Within r2SCAN meta-GGA, tetragonal Ag$_{5}$Mg$_{4}$Ca (P4/mmm, No. 123) is found to have an energy of formation of -0.21 eV per atom.
Within r2SCAN+rVV10, monoclinic BiSb$_{5}$ (Cc, No. 9) is found to have a shear modulus of 23.5 GPa, a Young's modulus of 58.2 GPa, a Poisson ratio of 0.24, a density of 7.16 g/cm³, a hydrostatic bulk modulus of 33.3 GPa and a universal anisotropy index of 3.0.
AuAs4 (P21/c) was studied in r2SCAN meta-GGA, where its reflectance (450 nm) equals 44 %, its reflectance (550 nm) equals 43 %, its reflectance (633 nm) equals 45 % and its reflectance (650 nm) equals 45 %.
Within r2SCAN meta-GGA, orthorhombic ScLaO$_{2}$Se (Cmcm, No. 63) (remark: elastically unstable) is found to have an elastic constant (C44) of -7.4 GPa, an elastic constant (C55) of 70.4 GPa and an elastic constant (C66) of -22.6 GPa.